First-principles data

## ordered In₀.₂₅Al₀.₇₅Sb (space group No. 25)
r²SCAN results
remark: without LO-TO splitting
ω_max(Γ): 330 cm⁻¹

## AgSn₂ (space group No. 140)
HSE12 results
volume: 23.8 Å³ per atom

## Ag₃Cu (space group No. 139)
RPA@r2SCAN results
heat of formation: 0.06 eV/atom

## Pb₃FeNb₂O₉ (space group No. 164)
PBEsol+DMFT results
largest paramagnetic-state d-shell local moment at long times: 3.785 μ_B
highest instantaneous on-site magnetic moment of the d electrons: 3.820 μ_B

## Ga₂In₂AsSb₃ (space group No. 160)
HSE06 results
volume: 30.5 Å³ per atom

## bismuth oxyselenide (Bi₂O₂Se) (space group No. 139), +2% (100) biaxial strain
PET-OMat-S (machine-learned potential) results
strain energy E_s: 5.685 meV per atom
average of the two in-plane principal stresses (tension taken as positive): 2.335 GPa

## Ca₂Hf₃ZrIr₄ (space group No. 21)
r²SCAN results
volume: 22.1 Å³ per atom

## Cs3AgO (space group P63/mmc)
AM05 results
calculated E_gap: 1.55 eV

## disodium disulfide (NaS) (space group No. 187)
r²SCAN results
calculated E_gap: 1.11 eV

## CaNiZnSi₂ (space group No. 119)
PBEsol results
DOS within ~0.2 eV of E_F: 0.381 states/eV per atom
shear modulus (VRH average): 58.51 GPa
Young's modulus (Voigt–Reuss–Hill average): 147.4 GPa
single-crystal elastic constant C11: 179.1 GPa
single-crystal elastic constant C12: 42.42 GPa
single-crystal elastic constant C13: 72.54 GPa

## In₅AlP₄Sb₂ (space group No. 156)
PBEsol results
remark: without LO-TO splitting
ω_max(Γ): 404 cm⁻¹

## RaSrSTe (space group No. 160), +3% axial strain along [0001] at fixed cross-section
r²SCAN results
calculated E_gap: 2.09 eV

## GaAl₃P₃N (space group No. 25)
PBEsol results
remark: doubtful
static dielectric constant κ: 12.9

## Ga₂B₂N₂SbAs (space group No. 8)
r2SCAN+D4 results
remark: doubtful: it includes the strain energy of another functional's geometry
heat of formation: -0.15 eV/atom

## TaWPt₆ (space group No. 187)
HSE06 results
calculated E_gap: 0.00 eV

## ordered Mg₀.₅Zn₀.₅La₂ (space group No. 123)
HSE06 results
DOS within ~0.2 eV of E_F: 0.955 states/eV per atom